First-principles data

## Ta₈Sn in No. 148, (101̄1) face
DFT (r2SCAN) results
remark: on the Ta side of (10−11), with the saddle 0.74 eV below the gas
H₂O dissociation barrier starting from the gas-phase molecule at the r2SCAN level: 0.00 eV

## MoPt₁₅B₁₆ in No. 8
DFT (r2SCAN) results
ρ: 14.33 g/cm^3
energy relative to competing phases: 64 meV/atom
cohesive energy per atom: 6.11 eV atom⁻¹
D(EF): 0.26 per eV per atom

## K₃GdF₆ in No. 14
hybrid DFT (HSE06) results
calculated smallest valence-to-conduction band separation at the same k-point: 8.35 eV
calculated band gap in the presence of spin-orbit coupling: 8.08 eV

## Mg4ZnSe5 in R3m, Pb on Se's site
the study of a defect (r2SCAN+rVV10, against HSE06's band edges) results
mid-gap defect formation energy in the most favourable chemical-potential limit: 3.40 eV

## Nb₅Ge in No. 65, interstitial cobalt
DFT (r2SCAN) results
binding energy (BE) of one additional Co atom: -1.98 eV
partial atomic volume of a single added Co atom: 15.9 Å3
change in total magnetization of the cell upon insertion of one Co atom: 0.00 μB

## ScGeTe₄ in No. 36
r2SCAN+rVV10 results
total magnetic moment per atom: 0.00 μB/atom

## CoMnSb₂O₆ in No. 15, (101) face
r2SCAN+U results
remark: with the H2O split
H₂O adsorption energy (ΔE_ads) at a cationic metal or metalloid center: -2.18 eV

## ordered W₀.₅Mo₀.₅O₃ in No. 38
hybrid DFT (HSE06) results
average volume per atom: 14.0 A^3/atom

## hcp Tc
r2SCAN+rVV10 results
ρ: 11.53 g/cm^3
energy relative to competing phases: 0 meV/atom
cohesive energy per atom: 6.65 eV atom⁻¹
D(EF): 0.89 per eV per atom
experimental value: density 11.5 g/cm³ (at STP), cohesive energy 6.85 eV per atom (hexagonal)

## Pt4Ag in I4/m
DFT (r2SCAN) results
average volume per atom: 15.6 A^3/atom

## ordered Ba₂GeTe₂.₅Se₁.₅ in No. 1, (101) face
r2SCAN+rVV10 results
surface energy σ: 0.37 J/m²

## Hf₂InB in No. 194
DFT (r2SCAN) results
ρ: 10.56 g/cm^3
cohesive energy per atom: 5.84 eV atom⁻¹
D(EF): 0.483 per eV per atom

## Sc₃Mg₃In₂ in No. 6
r2SCAN+rVV10 results
ρ: 4.12 g/cm^3
energy relative to competing phases: 27 meV/atom
cohesive energy per atom: 3.23 eV atom⁻¹
D(EF): 0.61 per eV per atom

## ordered Ga₀.₂Al₀.₈Sb in No. 160
r2SCAN+rVV10 results
bulk modulus B0: 57 GPa

## Be₇Sn₈BiAs₁₆ in No. 82
DFT (r2SCAN) results
total magnetic moment per atom: 0.00 μB/atom

## α-ScO(OH) in No. 62
hybrid DFT (HSE06) results
calculated energy band gap: 6.57 eV

## ZrMnPt₆ in No. 123
DFT (r2SCAN) results
ρ: 17.47 g/cm^3
energy relative to competing phases: -5 meV/atom
cohesive energy per atom: 6.20 eV atom⁻¹
D(EF): 0.68 per eV per atom

## U₂Al in No. 191, (213̄0) face
DFT (r2SCAN) results
surface energy σ: 1.51 J/m²

## Ba5In4Te4S7 in Imm2
DFT (r2SCAN) results
formation energy: -1.57 eV atom⁻¹

## 2H delafossite CuAlO₂, (101̄0) face
DFT (r2SCAN) results
electron affinity Eea calculated with a semilocal XC functional: 3.00 eV
IE (semilocal DFT): 5.26 eV

## ScMn₆Sn₄Ge₂ in No. 191
DFT (r2SCAN) results
ρ: 7.29 g/cm^3
energy relative to competing phases: 13 meV/atom
cohesive energy per atom: 3.60 eV atom⁻¹
D(EF): 0.56 per eV per atom

## Heusler Ni₂HfAl
DFT-PBEsol results
bulk modulus B0: 174 GPa

## K₄ZnAs₂ in No. 166
r2SCAN+rVV10 results
formation energy: -0.57 eV atom⁻¹

## Ba₇Bi₃O₂ in No. 139, (001) face
RPBE results
RPBE-calculated adsorption energy E_ads for OH: -2.22 eV

## HfSiO₄ in No. 141
r2SCAN+rVV10 results
bulk modulus B0: 243 GPa

## Fe₃Zn₂ in No. 2
DFT (r2SCAN) results
ΔE for the lowest-energy site swap of two unlike atoms: -0.03 eV

## Y5In2O in Pnma
r2SCAN+rVV10 results
formation energy: -1.11 eV atom⁻¹

## Sr3CuZr4(AsO4)8 in P1, (3-21) surface
DFT-PBEsol results
remark: perhaps lowered by a distortion
surface energy σ: 0.53 J/m²

## Al₃₂C in No. 215, spin-unpolarized
DFT (r2SCAN) results
ρ: 2.77 g/cm^3
cohesive energy per atom: 3.65 eV atom⁻¹
D(EF): 0.355 per eV per atom

## Rh3Sn4 in Pnma, (201) surface
DFT (r2SCAN) results
surface energy σ: 1.02 J/m²

## FeCo4Ni4 in I4/mmm, (301) surface
DFT (r2SCAN) results
workfunction: 4.94 eV

## Fe₆CoAl in No. 160
DFT (r2SCAN) results
bulk modulus B0: 174 GPa